{"compound": "defect complex of an oxygen vacancy and an added sulfur atom near the a-HfO2/a-In2O3 heterointerface", "system": "1.0 Å into the amorphous HfO2 from interface 1", "method": "r²SCAN", "remark": "one site in one model; shallow levels aren't counted", "stable charge q between the valence and conduction band edges of a-In2O3 [e]": 2}